chromium disilicide [P6₄22, hexagonal] was studied in PBE, where its enthalpy of formation equals -0.36 eV/atom. As measured, it has a formation enthalpy of -23.1 kcal/mol, or -0.334 eV/atom (298 K).
Within BLYP, Au₃CuSn₄ [P2/m, monoclinic] (remark: doubtful: it includes the strain energy of another functional's geometry) is found to have an enthalpy of formation of 0.01 eV/atom.
Within PBEsol, Ca2AsP5 [Cm] is found to have an enthalpy of formation of -0.64 eV/atom.
Within MACE-MPA-0 (machine-learned potential), Mg₂CdZnO₄ [P4mm, tetragonal] is found to have an enthalpy of formation of -1.99 eV/atom.
Within PET-OMat-S (machine-learned potential), WSiC₂ [R3m, rhombohedral] is found to have an enthalpy of formation of 0.27 eV/atom.
Within MACE-MPA-0 (machine-learned potential), a 2D form of tetragonal iron(II) telluride [P4/nmm, tetragonal] (1 layer thick) (remark: doubtful: it includes the strain energy of another functional's geometry) is found to have an enthalpy of formation of -0.06 eV/atom.
Within PBEsol, ScPdZn [Cmcm, orthorhombic] is found to have an enthalpy of formation of -0.72 eV/atom.
BaCu₂O₂ [I4₁/amd, tetragonal] was studied in WC (remark: doubtful: it includes the strain energy of another functional's geometry), where its enthalpy of formation equals -1.33 eV/atom.
Within LDA, GaAlO₃ [R3̄c, rhombohedral] (remark: doubtful: it includes the strain energy of another functional's geometry) is found to have an enthalpy of formation of -2.75 eV/atom.
In₅PAs₄ [I4̄m2, tetragonal] was studied in LDA (remark: doubtful: it includes the strain energy of another functional's geometry), where its enthalpy of formation equals -0.20 eV/atom.
Within LDA, Y₂InN₃ [Pmmm, orthorhombic] (remark: doubtful: it includes the strain energy of another functional's geometry) is found to have an enthalpy of formation of -1.36 eV/atom.
Within PBE, SnGeO4 [I41/a] is found to have an enthalpy of formation of -1.52 eV/atom.
L10 CoNi [P4/mmm] was studied in PBEsol, where its enthalpy of formation equals 0.01 eV/atom.
ScBS₃ [R3̄c, rhombohedral] was studied in PBE, where its enthalpy of formation equals -1.07 eV/atom.
HfTaB₄ [Immm, orthorhombic] was studied in PBEsol, where its enthalpy of formation equals -0.91 eV/atom.
RuCoSi2 [P21] was studied in PBEsol, where its enthalpy of formation equals -0.64 eV/atom.
Within r2SCAN+D4, a 2D form of orthorhombic antimony triselenide (1 layer thick) (remark: doubtful: it includes the strain energy of another functional's geometry) is found to have an enthalpy of formation of -0.19 eV/atom.
Within PBE, MgBe3O4 [Cm] is found to have an enthalpy of formation of -2.60 eV/atom.
Within PBEsol, TiMoC [P3m1, trigonal] (remark: doubtful: it includes the strain energy of another functional's geometry) is found to have an enthalpy of formation of -0.50 eV/atom.
WMo₃Se₂Te₆ [Pm, monoclinic] was studied in PET-MAD-S 1.6 (machine-learned potential) (remark: doubtful: it includes the strain energy of another functional's geometry), where its enthalpy of formation equals -0.34 eV/atom.
Within PBEsol, In6Ga6P9Sb2As [Pm] is found to have an enthalpy of formation of -0.22 eV/atom.
RbHg₂ [Imma, orthorhombic] was studied in PBEsol, where its enthalpy of formation equals -0.26 eV/atom.
Within revPBE, HfTiSi₈C₁₀ [Cm, monoclinic] (remark: doubtful: it includes the strain energy of another functional's geometry) is found to have an enthalpy of formation of -0.14 eV/atom.
Within SevenNet-0 (machine-learned potential), CoIr₂ [C2/c, monoclinic] is found to have an enthalpy of formation of 0.03 eV/atom.
Within PET-OMat-S+D3(BJ) (machine-learned potential), a 2D form of BiSbTe₃ [R3m, rhombohedral] (1 layer thick) is found to have an enthalpy of formation of -0.10 eV/atom.
YTaSe₂S₄ [Pm, monoclinic] was studied in SevenNet-0 (machine-learned potential) (remark: doubtful: it includes the strain energy of another functional's geometry), where its enthalpy of formation equals -0.94 eV/atom.
Within PBEsol, CrFeTe2 [P-3m1] (remark: doubtful) is found to have an enthalpy of formation of 0.01 eV/atom.
Within MACE-MPA-0 (machine-learned potential), Ca₂HfRuO₆ [I4/m, tetragonal] is found to have an enthalpy of formation of -2.71 eV/atom.
Within r2SCAN, Pb₂SSe [P3m1, trigonal] (remark: doubtful: it includes the strain energy of another functional's geometry) is found to have an enthalpy of formation of -0.56 eV/atom.
Within PET-MAD-S 1.6 (machine-learned potential), MgCd₂C₃N₆ [C2/m, monoclinic] is found to have an enthalpy of formation of -0.32 eV/atom.
Within PBEsol, ThGeSe [I4/mmm, tetragonal] is found to have an enthalpy of formation of -1.32 eV/atom.
Within PET-OMat-S (machine-learned potential), CsHgSbSe₂S [Cmc2₁, orthorhombic] is found to have an enthalpy of formation of -0.51 eV/atom.